Computed values

r²SCAN+rVV10 predicts that one Cs atom on free-standing graphene with a four-atom hole (one C and its three neighbours) whose 6 rim atoms each carry one H (where it lands) has a q_Bader(Cs) of 0.89 e, a Hirshfeld-partitioned spin magnetization on Cs of 0.00 μB, a net magnetic moment (spin) of 1 μB and a shortest Cs–C interatomic distance of 3.07 Å.
r²SCAN+rVV10 gives single Cs atom on freestanding pristine monolayer 1H-WS2 (adatom at its binding site) a q_Bader(Cs) of 0.91 e and a shortest Cs–S interatomic distance of 3.41 Å.
r²SCAN+rVV10 predicts that single Cs atom on freestanding pristine monolayer 1T-HfS2 (adatom at its binding site) has a q_Bader(Cs) of 0.90 e and a shortest Cs–S interatomic distance of 3.38 Å.
r²SCAN predicts that interstitial Cs in amorphous Si3N4 (in the +1 charge state, mean over the most stable site of each cell) (remark: a learned potential made the glass; the guest binds to a flaw of the glass in some cells) has a q_Bader(Cs) of 0.76 e and a net magnetic moment (spin) of 0 μB.